First-principles data

Ge2SeSnTe2 (space group P3m1), sulfur dopant on a selenium site (S_Se), substituted fraction x = 1/4 | DFT-PBEsol | ΔE_sub: 0.00 eV
HfSSe (space group C2/m), sheet, 3 layers | r²SCAN+D3(BJ) | computed band gap: 1.11 eV
S6TiZr (space group Pm) | PET-MAD-S 1.6+D3(BJ) (machine-learned potential) | atomic volume: 19.6 Å^3/atom
Zn3SeTe2 (space group I-4m2), neutral Se vacancy, 30-atom cell, from the pure elements | PBEsol+D3(BJ) (remark: doubtful: it includes the strain energy of another functional's geometry) | defect formation enthalpy ΔHf: 3.75 eV